According to r²SCAN+rVV10, HF adsorbed on bare Si0.5Ge0.5(100), with buckled dimers (p(2×2)) (coverage 0.82 per nm², intact) (remark: this method missed its lab check; one random arrangement of the alloy) has an energy of adsorption, negative when adsorption is favorable of -0.35 eV. At the RPBE-D3//r²SCAN+rVV10 level, HfCp(NMe2)3 adsorbed on β-Si3N4(0001) with 6.0 OH and 6.0 NH per nm² (not dissociated, surface concentration 0.67E14 cm-2) (remark: not checked against measurements; the surface is metastable, as it has a lower form; at best metastable, as a reacted form is lower in r2SCAN+rVV10) shows an energy of adsorption, negative when adsorption is favorable of -0.87 eV. At the rev-vdW-DF2//r²SCAN+rVV10 level, C2H6 adsorbed on OH-terminated amorphous SiO2 (4.1 OH nm⁻²) (not dissociated, surface concentration 0.69E14 cm-2) (remark: the same calculation in r2SCAN+rVV10 missed its lab check; one small patch, and a learned potential made the glass; the surface is metastable, as it has a lower form) shows an energy of adsorption, negative when adsorption is favorable of -0.34 eV. According to HSE06-D3//r²SCAN+rVV10, AlCl3 adsorption on Si(100)-2×1 with a single F on each atom of every dimer (not dissociated, surface concentration 0.85E14 cm-2) (remark: not checked against measurements; counts from the monomer, though the vapour can be largely dimers; at best metastable, as a reacted form is lower in r2SCAN+rVV10) has an energy of adsorption, negative when adsorption is favorable of -1.07 eV. According to rev-vdW-DF2, Ir(EtCp)(cod) adsorbed on Ir(111) precovered with 1.2 (EtCp) per nm² (1.61 nm² cell, cod: 1,5-cyclooctadiene) (remark: this method missed its lab check on clean surfaces) has an Ead (negative = bound) of -1.33 eV. According to r²SCAN+rVV10 in VASP, iPrOH adsorbed on bare α-Al2O3(0001) (not dissociated, surface concentration 0.73E14 cm-2) has an energy of adsorption, negative when adsorption is favorable of -1.87 eV. At the RPBE level, CF adsorbed on bare TiN(100) (coverage 0.86 per nm², intact) (remark: the same calculation in r2SCAN+rVV10 missed its lab check; at best metastable, as a reacted form is lower in r2SCAN+rVV10) shows an energy of adsorption, negative when adsorption is favorable of -2.94 eV. At the vdW-DF2 level, CHF3 on the bare tungsten (110) surface (not dissociated, surface concentration 0.88E14 cm-2) (remark: the same calculation in r2SCAN+rVV10 missed its lab check) shows an energy of adsorption, negative when adsorption is favorable of -0.17 eV. According to ωB97M-V//r²SCAN+rVV10, MgCp2 adsorbed on bare rutile TiO2(110) (not dissociated, surface concentration 0.87E14 cm-2) (remark: not checked against measurements; partly dissociated, with a bond stretched by over 18%; depends on the slab's thickness) has an energy of adsorption, negative when adsorption is favorable of -1.68 eV. At the r²SCAN+rVV10 level, RuCp2 adsorbed on fluorinated monoclinic ZrO2(-111), with 18.0 F per nm² (not dissociated, surface concentration 0.75E14 cm-2) (remark: not checked against measurements; the surface is metastable, as it has a lower form; a bond of the surface opens) shows an energy of adsorption, negative when adsorption is favorable of -0.70 eV. According to rev-vdW-DF2, SOCl2 adsorbed on Ru(0001), with a quarter layer of O in hcp hollows (2×2) (coverage 0.99 per nm², intact) (remark: not checked against measurements; at best metastable, as a reacted form is lower in r2SCAN+rVV10) has an energy of adsorption, negative when adsorption is favorable of -0.76 eV. At the RPBE//rev-vdW-DF2 level, CH3OH* on Al/Co-terminated CoAl(110) (remark: the same calculation in rev-vdW-DF2 missed its lab check) shows an Ead (negative = bound) of -0.12 eV and a formation energy referenced to gas-phase CH4, H2O and H2 of 1.17 eV. According to HSE06-D3//r²SCAN+rVV10, SiH3 adsorbed on OH-terminated amorphous HfO2 (6.7 OH nm⁻²) (not dissociated, surface concentration 0.84E14 cm-2) (remark: not checked against measurements; one small patch, and a learned potential made the glass) has an energy of adsorption, negative when adsorption is favorable of -1.08 eV. At the rev-vdW-DF2//r²SCAN+rVV10 level, SiH4 adsorbed on bare rutile-phase GeO2(110) (not dissociated, surface concentration 0.93E14 cm-2) (remark: not checked against measurements; depends on the slab's thickness; at best metastable, as a reacted form is lower in r2SCAN+rVV10) shows an energy of adsorption, negative when adsorption is favorable of -0.43 eV. According to HSE06-D3//r²SCAN+rVV10, WF6/β-Ga2O3(010) (clean surface) (not dissociated, surface concentration 0.73E14 cm-2) (remark: not checked against measurements; the surface is metastable, as it has a lower form; at best metastable, as a reacted form is lower in r2SCAN+rVV10; a bond of the surface opens) has an energy of adsorption, negative when adsorption is favorable of -2.60 eV. At the r²SCAN+rVV10 level, InEt3 adsorbed on hydroxylated wurtzite ZnO(10-10), with 3.0 terminal OH, 3.0 bridging OH and 3.0 H2O per nm² (not dissociated, surface concentration 0.75E14 cm-2) (remark: not checked against measurements) shows an energy of adsorption, negative when adsorption is favorable of -1.29 eV.